Computed values

Task: estimate the HSE06 result for LaMnFeSi2 in I-4m2.
Answer: density of states within about 0.2 eV of the Fermi level 0.415 states/eV per atom, spin polarisation near the Fermi level -38.89 % and largest spin moment on one atom 3.920 μB

Task: estimate the optB88-vdW result for a (001) slab of Hf$_8$Al in I4/mmm (4.3 Å film).
Answer: density of states within about 0.2 eV of the Fermi level 0.956 states/eV per atom

Task: estimate the r2SCAN+rVV10 result for a (10$\bar{1}$1) slab of Hf$_6$Zn$_7$ in R$\bar{3}$m (13.3 Å film).
Answer: density of states within about 0.2 eV of the Fermi level 0.921 states/eV per atom

Task: estimate the PBEsol result for a (010) slab of La$_6$Te$_3$SeS$_2$ in C2/m (6.4 Å film).
Answer: density of states within about 0.2 eV of the Fermi level 0.634 states/eV per atom

Q: What does PBEsol give for a (100) slab of Hf$_2$Te$_3$ in P2$_1$/m (13.9 Å film) (remark: doubtful)?
A: The density of states within about 0.2 eV of the Fermi level is 0.431 states/eV per atom.

Q: What does r²SCAN give for a (11$\bar{2}$0)-oriented film of LaHg$_2$ (about 8 Å thick, with Ga for the outermost Hg)?
A: The density of states within about 0.2 eV of the Fermi level is 0.731 states/eV per atom.

Task: estimate the rev-vdW-DF2 result for an ultrathin sheet of SbSe in C2/m (1 layer).
Answer: density of states within about 0.2 eV of the Fermi level 0.022 states/eV per atom

Task: estimate the rVV10 result for Zr2NbSe6 in C2/m.
Answer: density of states within about 0.2 eV of the Fermi level 0.408 states/eV per atom, shear modulus (Hill average) 15.83 GPa, Young's modulus (Hill average) 41.46 GPa and Poisson's ratio (Hill average) 0.310

Task: estimate the mTASK result for Sr$_5$Au$_4$Ge in P4/mmm.
Answer: density of states within about 0.2 eV of the Fermi level 0.567 states/eV per atom

Task: estimate the vdW-DF2 result for the (001) surface of Ti2Sn in I4/mmm (4.5 Å film).
Answer: density of states within about 0.2 eV of the Fermi level 1.857 states/eV per atom

Task: estimate the r2SCAN+rVV10 result for a (110) slab of Nb$_2$CrMn in Fm$\bar{3}$m (10.8 Å film).
Answer: density of states within about 0.2 eV of the Fermi level 0.669 states/eV per atom, spin polarisation near the Fermi level -38.24 % and largest spin moment on one atom 3.189 μB

Task: estimate the HSE06 result for a (010) slab of IrTe$_5$ in C2/m (4.1 Å film) (remark: doubtful).
Answer: density of states within about 0.2 eV of the Fermi level 0.250 states/eV per atom

Task: estimate the LDA result for a (11$\bar{2}$0) slab of VB$_3$ in R$\bar{3}$m (4.4 Å film).
Answer: density of states within about 0.2 eV of the Fermi level 0.350 states/eV per atom

Q: What does HSEsol give for Sr$_2$Ag$_2$Ge in C2/c?
A: The density of states within about 0.2 eV of the Fermi level is 0.137 states/eV per atom.

Q: What does HISS give for a (100) slab of BaPd$_2$SnSb in P4/nmm (7.0 Å film)?
A: The density of states within about 0.2 eV of the Fermi level is 0.505 states/eV per atom.

Task: estimate the HSE06+D3(BJ) result for TaMo$_2$S$_3$Se$_3$ in Cm.
Answer: density of states within about 0.2 eV of the Fermi level 0.237 states/eV per atom

Task: estimate the PBEsol result for SmNi2B2C (1 0 0) in I4/mmm, tetragonal (7.2 Å thick layer).
Answer: density of states within about 0.2 eV of the Fermi level 1.750 states/eV per atom, spin polarisation near the Fermi level 80.06 % and largest spin moment on one atom 5.456 μB

Q: What does HSE06 give for LaPdNiSb$_2$ in P4/nmm?
A: The density of states within about 0.2 eV of the Fermi level is 0.315 states/eV per atom.

Q: What does rev-vdW-DF2 give for the (10-10) surface of Sc2Zn3Al in P63/mmc (13.6 Å film)?
A: The density of states within about 0.2 eV of the Fermi level is 0.955 states/eV per atom.

Q: What does PBEsol give for the (001) surface of Pb8Te in I4/mmm (7.5 Å film) (remark: doubtful)?
A: The density of states within about 0.2 eV of the Fermi level is 0.684 states/eV per atom.

Q: What does EV93 give for a (10$\bar{1}$0)-oriented film of TaW$_6$ (about 10 Å thick ({541} on the underlying cubic axes))?
A: The density of states within about 0.2 eV of the Fermi level is 0.661 states/eV per atom.

Task: estimate the rMS-RPBEl result for a (110) slab of TiCrMnAl in F$\bar{4}$3m (6.3 Å film) (remark: doubtful).
Answer: density of states within about 0.2 eV of the Fermi level 0.751 states/eV per atom, spin polarisation near the Fermi level -24.16 % and largest spin moment on one atom 3.449 μB

Q: What does r²SCAN give for a (100) slab of LaRuNAs in P4/nmm (4.0 Å film)?
A: The density of states within about 0.2 eV of the Fermi level is 0.626 states/eV per atom.

Q: What does r²SCAN give for Ag$_8$Sn in I4/mmm (remark: doubtful)?
A: The density of states within about 0.2 eV of the Fermi level is 0.220 states/eV per atom.

Q: What does HSE06 give for the (10-10) surface of Mg3La3Pt2Pd in P-62m (13.2 Å film)?
A: The density of states within about 0.2 eV of the Fermi level is 0.649 states/eV per atom.

Task: estimate the PBEsol result for a (001) slab of AgAu$_3$Sn in C2/c (9.7 Å film) (remark: doubtful: the cells may differ in a second way, such as a distortion that only some of them made, so their differences needn't come from the stated change).
Answer: density of states within about 0.2 eV of the Fermi level 0.293 states/eV per atom

Task: estimate the TASK result for Mo$_3$Ag in Cmmm.
Answer: density of states within about 0.2 eV of the Fermi level 0.598 states/eV per atom and mean Fermi velocity 6.397 10⁵ m/s

Q: What does r2SCAN+rVV10 give for a (10$\bar{1}$0) slab of La$_3$RuIn in P6$_3$/mmc (19.5 Å film)?
A: The density of states within about 0.2 eV of the Fermi level is 0.669 states/eV per atom.

Q: What does TASK give for a (10-10) film of Zr3CoNi2Al3 (about 12 Å thick (on the ordered crystal's own axes))?
A: The density of states within about 0.2 eV of the Fermi level is 0.645 states/eV per atom.

Q: What does PBEsol give for a (100) slab of ScHfTi$_2$Sb$_2$ in I4mm (3.9 Å film)?
A: The density of states within about 0.2 eV of the Fermi level is 1.853 states/eV per atom.

Q: What does vdW-DF-cx give for the (010) surface of WSi2C3 in Imm2 (19.1 Å film)?
A: The density of states within about 0.2 eV of the Fermi level is 0.328 states/eV per atom.

Task: estimate the r2SCAN+SOC result for Be$_2$Hf in P6/mmm.
Answer: density of states within about 0.2 eV of the Fermi level 0.490 states/eV per atom and mean Fermi velocity 5.483 10⁵ m/s